Q: What does PBEsol at r²SCAN's lattice give for the Si$_{\mathrm{Hf}}$–Y$_{\mathrm{Hf}}$ pair in monoclinic hafnia (space group P2$_1$/c) (charge -1, C1 symmetry) (remark: the structure may be metastable in r2SCAN)?
A: The average Si–O bond length over 3 bonds to the defect Si is 1.660 Å.